the reactant complex of the gas-phase insertion InCl3 + SiHCl → In(SiHCl2)Cl2, singlet
functional: PW6B95-D3(BJ)//ωB97X-D3(BJ)
remark: not checked against measurements
H − H(separated reactants) at 298 K: -102.8 kJ mol⁻¹

encounter complex in the gas-phase protolytic reaction of Nb(NH2)3Cl2 with NH3 yielding Nb(NH2)4Cl and HCl, spin-zero state
functional: PBE0-D3(BJ)//ωB97X-D3(BJ)
remark: not checked against measurements
H − H(separated reactants) at 298 K: -80.2 kJ mol⁻¹

the reactant complex of the gas-phase protolysis HfCl4 + CH3SH → Hf(CH3S)Cl3 + HCl, singlet
functional: r2SCAN-D4//ωB97X-D3(BJ)
remark: not checked against measurements
H − H(separated reactants) at 298 K: -55.9 kJ mol⁻¹

the product complex of the gas-phase abstraction Hf(CH3O)4 + O → Hf(CH3O)3(HCHO) + OH, triplet
functional: r2SCAN-D4//ωB97X-D3(BJ)
remark: not checked against measurements
H − H(separated reactants) at 298 K: -146.5 kJ mol⁻¹

product complex of the gas-phase protolysis Ta((CH3)3CN)(N(CH3)2)3 + N2H4 → Ta((CH3)3CN)(N(CH3)2)2(NH2NH) + HN(CH3)2, spin-zero state
functional: ωB97M-V//ωB97X-D3(BJ)
remark: not checked against measurements
H − H(separated reactants) at 298 K: -73.6 kJ mol⁻¹

the reactant complex of the gas-phase protolysis Cu(P(CH3)3)(acac) + HCOOH → Cu(P(CH3)3)(HCOO) + Hacac, singlet; Hacac: acetylacetone (enol), acac: acetylacetonate
functional: r2SCAN-D4//ωB97X-D3(BJ)
remark: not checked against measurements
H − H(separated reactants) at 298 K: -64.4 kJ mol⁻¹

reactant complex of the gas-phase protolysis Ir(acac)(cod) + HCOOH → Ir(HCOO)(cod) + Hacac, singlet; Hacac: acetylacetone (enol), acac: acetylacetonate, cod: 1,5-cyclooctadiene
functional: PBE0-D3(BJ)//ωB97X-D3(BJ)
remark: not checked against measurements
H − H(separated reactants) at 298 K: -37.2 kJ mol⁻¹

intermediate species in the vapor-phase ligand exchange of TiHCl3 with BH3 producing TiH2Cl2 and BH2Cl, singlet state, old and new bonds both present
functional: r2SCAN-D4//ωB97X-D3(BJ)
remark: not checked against measurements
H − H(separated reactants) at 298 K: -92.9 kJ mol⁻¹

product complex of the gas-phase abstraction Ru(EtCp)2 + F → Ru(cyclo[C(CH2CH2)CHCHCHCH])(EtCp) + HF, spin multiplicity 2
functional: PBE0-D3(BJ)//ωB97X-D3(BJ)
remark: not checked against measurements
H − H(separated reactants) at 298 K: -173.3 kJ mol⁻¹

an intermediate of the gas-phase reaction Hf(CH3O)(MeCp)2(CH3) + HOSiH2OSiH2OH → Hf(OSiH2OSiH2OH)(CH3O)(MeCp)(CH3) + MeCpH, singlet, whose only reacting bonds are the old H-O and the new H-C; path: direct proton transfer from the second OH; second reactant: a molecular model of a pair of neighbouring silanols; surface modeled: silica; MeCpH: 1-methylcyclopentadiene
functional: PBE0-D3(BJ)//ωB97X-D3(BJ)
remark: not checked against measurements
H − H(separated reactants) at 298 K: -64.1 kJ mol⁻¹

reactant complex of the gas-phase protolysis Mo((CH3)3CN)2(N(CH3)2)2 + CH3OH → Mo((CH3)3CN)2(N(CH3)2)(CH3O) + HN(CH3)2, spin-zero state
functional: PW6B95-D3(BJ)//ωB97X-D3(BJ)
remark: not checked against measurements
H − H(separated reactants) at 298 K: -25.8 kJ mol⁻¹

product complex of the gas-phase protolysis Rh(hfac)(CO)2 + HI → RhI(CO)2 + Hhfac, singlet; Hhfac: hexafluoroacetylacetone (enol), hfac: hexafluoroacetylacetonate
functional: PW6B95-D3(BJ)//ωB97X-D3(BJ)
remark: not checked against measurements
H − H(separated reactants) at 298 K: -31.5 kJ mol⁻¹

reactant complex of the gas-phase protolysis Pt(CH3)CpCl2 + HCl → PtCpCl3 + CH4, spin-zero state
functional: PW6B95-D3(BJ)//ωB97X-D3(BJ)
remark: not checked against measurements
H − H(separated reactants) at 298 K: -31.6 kJ mol⁻¹

intermediate of the gas-phase oxidative addition Ru(chd)(CO)2 + PH3 → RuH(PH2)(chd)(CO)2, singlet, with both the old and the new bonds; chd: 1,3-cyclohexadiene
functional: ωB97M-V//ωB97X-D3(BJ)
remark: not checked against measurements
H − H(separated reactants) at 298 K: -66.6 kJ mol⁻¹

pre-reaction complex of the gas-phase oxidative addition Ru(CO)4 + PH3 → RuH(PH2)(CO)4, spin-zero state
functional: PW6B95-D3(BJ)//ωB97X-D3(BJ)
remark: not checked against measurements
H − H(separated reactants) at 298 K: -112.7 kJ mol⁻¹

the reactant complex of the gas-phase abstraction Ta(CH3O)5 + OH → Ta(CH3O)4(HCHO) + H2O, doublet
functional: ωB97M-V//ωB97X-D3(BJ)
remark: not checked against measurements
H − H(separated reactants) at 298 K: -94.7 kJ mol⁻¹